crystal, symmetry, system, theory, remark, net spin moment of the cell [μB], largest spin moment on one atom [μB]
LiLa2FeO6, R-3, "Ta substituting for La, 1 in 8", PBEsol+U, not the ground state, 14, 3.173